Simulation summary

compound  symmetry  case  functional  remark  result
theta-Al2O3  C2/m  Mg on Al's site, charge 0, spin 1/2, on the Al site with 6 O at a mean 1.93 Å, about C1 symmetry, nucleus: O with 3 Al at 1.77 to 1.87 Å, 2.64 Å from the atom with the most spin  PBEsol on HSE06 geometries  HSE06, which gave the structure, may spread the hole too far  ¹⁷O A_iso -6.07 MHz; ¹⁷O anisotropic HFCC A_aniso (A∥ = A_iso + 2A_aniso) -10.2 MHz; electric quadrupole interaction constant eQV_zz/h of O-17 3.07 MHz; integrated spin magnetization in the atom's Voronoi volume 0.063 electrons
monoclinic HfO2  P21/c  Ti on Hf's site next to interstitial N, charge 0, spin 1/2, about C1 symmetry, nucleus: O with 1 Ti at 2.04 Å and 2 Hf at 2.04 Å, 2.61 Å from the atom with the most spin  DFT-HSE06  this charge is never the stable one  ¹⁷O A_iso -7.47 MHz; ¹⁷O anisotropic HFCC A_aniso (A∥ = A_iso + 2A_aniso) -3.90 MHz; integrated spin magnetization in the atom's Voronoi volume 0.022 electrons; Ns↑ − Ns↓ in the atom's PAW sphere 0.001 electrons; atomic p spin population ρp (PAW sphere) 0.018 electrons
monoclinic zirconia  P21/c, monoclinic  chlorine–gallium defect pair (Cl_O–Ga_Zr), charge +1, spin 1/2, on the O site with 3 Zr at a mean 2.09 Å, about C1 symmetry, nucleus: O with 2 Zr at 2.05 to 2.11 Å and 1 O at 2.26 Å, with the most spin  r2SCAN on HSE06 geometries  this charge is never the stable one; in a test radical the isotropic part was over 25% off the all-electron value  ¹⁷O A_iso -84.5 MHz; ¹⁷O anisotropic HFCC A_aniso (A∥ = A_iso + 2A_aniso) -93.3 MHz